Simulation summary

Ba6Au3AsP2 (Immm) / HSE (remark: doubtful: it includes the strain energy of another functional's geometry) / ΔH_mix relative to Ba2AuP (Fm-3m) and Ba2AuAs (Fm-3m): -0.101 meV atom⁻¹